{"formula": "La3CoBr3", "sg": "Pm-3m", "xc": "PET-OMat-S (machine-learned potential)", "bulk modulus [GPa]": 45}
{"formula": "VZnAs", "sg": "C2, No. 5", "xc": "MACE-MPA-0 (machine-learned potential)", "bulk modulus [GPa]": 117}